Calculated properties

crystal, space group, case, theory, remark, result
the reaction Al(C2H5)Cl2* → Al(C2H5)Cl* + Cl* on Al-terminated θ-CuAl2(001), -, -, rev-vdW-DF2, this method missed its lab check, activation barrier from the adsorbed reactant 0.28 eV; energy of the transition state relative to the gas-phase reactant -1.41 eV
hcp Ru(0001) / Pmmn Cu3Al(100) junction, -, "lowest layer listed first, 4 and 1 surface cells matched, strain within 2.6%, close-packed rows parallel", RPBE, the same calculation in r2SCAN missed its lab check; an idealized interface, work of adhesion (between the lower Ru and the upper Cu3Al) 3.19 J/m²
B31 NiSi, -, Rh_Ni, RPBE, not checked against measurements, lowest principal value of the elastic dipole (positive if it expands the crystal) 3.2 eV; middle principal value of the elastic dipole (positive if it expands the crystal) 4.4 eV; highest principal value of the elastic dipole (positive if it expands the crystal) 5.5 eV
underdense amorphous InGaZnO4 of density 5.24 g/cm³, -, "O atom (neighbours Ga at 1.86 Å (which has 4 O), Ga at 1.86 Å (4 O), Ga at 1.88 Å (4 O)), defect-free, melt-quenched sample 7", r²SCAN, not checked against measurements; a learned potential made the glass, initial-state O 1s binding-energy shift (relative to its element's mean in the defect-free film) 0.65 eV
RuAl, Pm-3m, "freestanding 1.94 nm thick membrane with (100) surface orientation, made, 13 atomic layers, Al-terminated on both sides, T = 300 K, transport along [010]", r²SCAN, not checked against measurements, ballistic conductance per width 24.9 G₀/nm; ballistic conductance per cross-sectional area 0.994 ×10¹⁵ S/m²; ratio to the bulk's ballistic conductance per area 0.784; ratio to the bulk's conductivity (at the same constant relaxation time) 0.749
otherwise H-covered Si(110), -, "reaction Si2H6(g) → SiH3* + SiH3* (dissociative adsorption) at two bonded surface atoms (bare Ge and bare Ge), 1.25 nm² cell", transition-state theory on HSE06-D3(BJ)//r2SCAN+rVV10, r2SCAN+rVV10 missed its lab check on barriers, "log10 of the rate of crossing the barrier in s⁻¹ (from the gas at 1 Torr, per free site, 400 °C) -0.2; log10 of the rate of crossing the barrier in s⁻¹ (from the gas at 1 Torr, per free site, 600 °C) 0.2; log10 of the rate of crossing the barrier in s⁻¹ (from the gas at 1 Torr, per free site, 800 °C) 0.6; log10 of the rate of crossing the barrier in s⁻¹ (from the gas at 1 Torr, per free site, 1000 °C) 0.8; log10 of the rate constant of crossing the barrier in s⁻¹ (from the adsorbed state, 400 °C) 6.2; log10 of the rate constant of crossing the barrier in s⁻¹ (from the adsorbed state, 600 °C) 7.5"
clean m-HfO2(-111), -, "surface Hf atom (bonded to H and 6 O; 0.8 Å below the adsorbate-free surface's top heavy atom) beside reacted SiH4 (split into SiH3 (on O) and H (on Hf)), adsorbate coverage of 0.76 per nm²", HSE06 ΔSCF on r2SCAN+rVV10 geometries, "its lab check passed, but had no case like this; its calibration, in a metal, may not carry over; other products may be lower; less sure for a transition metal in a compound", "core-level Hf 4f7/2 binding energy (from the vacuum level of the adsorbate-free surface, calibrated to one measured line) 21.05 eV"
5-layer stack of MoS2 in AbA BcB CbC AcA CaC stacking, -, "stacking listed bottom to top, anions in uppercase", HSE06 on r2SCAN+rVV10 geometries, not checked against measurements, mean electrostatic potential at layer 2's atoms minus layer 1's (from the bottom) -43.8 mV; mean electrostatic potential at layer 3's atoms minus layer 2's (from the bottom) 0.2 mV; mean electrostatic potential at layer 4's atoms minus layer 3's (from the bottom) 51.0 mV; mean electrostatic potential at layer 5's atoms minus layer 4's (from the bottom) -6.7 mV
"Ce-doped m-ZrO2 (P21/c, 12.5% of cation sites) with layer-by-layer dopant filling of adjacent cation planes normal to the polar phase's c axis", -, "Zr28Ce4O64 supercell, cell shape and volume relaxed to zero stress", r2SCAN+rVV10, -, density 5.971 g/cm³; effective polar phonon frequency 332 cm-1
the gas-phase dissociative ionization e⁻ + Zn(SiMe3) → Zn⁺ + SiMe3 + 2 e⁻, -, -, ωB97M-V//ωB97X-D3(BJ), not checked against measurements, thermochemical threshold energy at 0 K 10.03 eV
the reaction PF2O* → PFO* + F* on Ir(111), -, -, RPBE//rev-vdW-DF2, not checked against measurements, reaction energy (each species adsorbed separately) 0.72 eV
Rh2Si, Pnma, "Rh_i, (Rh-Rh)_Rh dumbbell interstitial, ~⟨010⟩ orientation", r²SCAN, -, relaxation volume (96-site supercell) 21.7 Å³; Bader charge of the interstitial Rh atom -0.79 e
ZrO2 in the tetragonal P42/nmc phase with 6.25% silicon substitution on the cation sublattice, -, "polar-phase (111) in-plane lattice, ε∥ = -2%, this phase in its lowest-energy epitaxial orientation, single quasirandom Zr30Si2O64 supercell", r2SCAN+rVV10, not checked against measurements, shortest edge of the pseudocubic cell 5.051 Å; middle edge of the pseudocubic cell 5.052 Å; longest edge of the pseudocubic cell 5.240 Å
single Cl atom inserted into amorphous Ta4N5, -, "in one cell, at the most stable site, with nearby atoms Ta 2.40, Ta 2.50, N 2.52, Ta 2.52, N 2.69, N 2.72, Ta 2.82, Ta 2.95 Å away", r²SCAN, "a most stable site has a host atom moved to another place, and a lower one may have been missed; a learned potential made the glass", Bader charge of Cl -0.74 e; rough partial volume of Cl 6.5 Å³; largest displacement of a host atom (one of N) 1.53 Å
gas-phase reaction Al(CH3CH(CH2)CH3)2(Me-amd) → Al(CH3CH(CH2)CH3)(Me-amd)(CH3) + CH3CHCH2, -, "Me-amd: N,N'-dimethylacetamidinate", PBE0-D3(BJ), the same calculation in ωB97M-V missed its lab check, reaction enthalpy at 298 K 89.4 kJ/mol; reaction entropy at 298 K and 1 bar 196 J/(mol K)
a-In-Ga-O (In:Ga = 1:5) containing an F_i defect, -, "mean over sites, Fermi level at the conduction band minimum, against ½F2", DD-PBE0, a learned potential made the glass; not checked against measurements, formation energy (charge -1) -3.86 eV
"aqueous GeH2(OH)-SiH3 + OH⁻ reaction (Ge–Si cleavage, SiGe cluster model)", -, "3 additional explicit water molecules, 1 M etchant, associative mechanism", ωB97M-V/C-PCM//B3LYP-D4, this method missed its lab check, Gibbs energy of the product complex relative to the separated reactants (25 °C) -3.6 kJ/mol
"cubic MgO (110) slab model (rock salt, Fm-3m, 10 cation layers, no substrate)", -, "2×2 in-plane cell, uptake of 2 HCl per face per 50 Å²", one-shot HSE06 on r2SCAN+rVV10 orbitals and geometries, this method missed its lab check; sensitive to the arrangement of H; the k-mesh can miss a band edge, "ionisation energy (from the bulk band edge, mean of both faces) 8.76 eV"
Mo2BC, Cmcm, "r²SCAN geometry, c < a < b setting", HSE, the lattice has imaginary phonons at 295 K in one or more functionals, mean Fermi velocity 6.50 ×10⁵ m/s
a-Al2O3 slab with 7.2 surface OH per nm², -, "reaction O-H* + AlMe2(OiPr) → O-AlMe(OiPr)* + CH4 (AlMe2(OiPr) = isopropoxodimethylaluminium) at a full inhibitor layer of (dimethylamino)trimethylsilane (bound by SiMe3(NMe2) + H* → SiC3H9* + C2H7N; 2.7 per nm²), less one molecule per cell,, cell footprint 1.11 nm², gas pressure set to 10 Pa", transition-state theory on ωB97M-V//r2SCAN+rVV10, not checked against measurements; one patch of a glass that a learned potential made; the slab has a lower form; with estimated vibrations, "log10 of the net rate per site in s⁻¹, ignoring competing reactions (150 °C) 4.3; log10 of the net rate per site in s⁻¹, ignoring competing reactions (250 °C) 4.3; log10 of the net rate per site in s⁻¹, ignoring competing reactions (350 °C) 4.3"
ZrC, Fm-3m, Cu migration by the interstitial mechanism, r²SCAN, -, Bader charge of Cu (in the lowest state) 0.11 e; magnetic moment of Cu (in the lowest state) 0.0 μB; relaxation volume (in the lowest state) 15.6 Å³; shortest Cu-C distance (in the lowest state) 2.06 Å; shortest Cu-Zr distance (in the lowest state) 2.31 Å
bare Mo(110) surface, -, "tris(tert-butoxy)(hydroxy)silane adsorbed, cell footprint 1.12 nm², gas pressure set to 10 Pa", transition-state theory on rev-vdW-DF2//r2SCAN+rVV10, this method missed its lab check on desorption; crowded by its periodic images; the adsorbed molecule has a nearly broken bond, "log10 of the equilibrium fractional coverage by the intact molecule, ignoring reactions (250 °C) -0.7"
rutile TiO2 with 1 Si for Ti in 8 formula units, -, "(110) film clamped to the lattice of SnO2, space group P1, the ideal rutile cell's axes a ≤ b", r2SCAN+rVV10, not checked against measurements; for one orientation of the dopants; undoped rutile TiO2 comes out much too soft; includes local shifts around the defects, mean polar displacement of Ti along a 0.016 Å; mean polar displacement of Ti along b 0.039 Å; mean polar displacement of Ti along c 0.076 Å
SiF3N(CH3)2 on the Si-terminated (111) surface of NiSi2, -, -, detailed balance with unit sticking on r2SCAN+rVV10//rev-vdW-DF2, the same calculation in rev-vdW-DF2 missed its lab check on binding energies, log10 of the desorption rate constant in s⁻¹ (200 °C) 11.8; log10 of the desorption rate constant in s⁻¹ (300 °C) 12.6; log10 of the desorption rate constant in s⁻¹ (400 °C) 13.1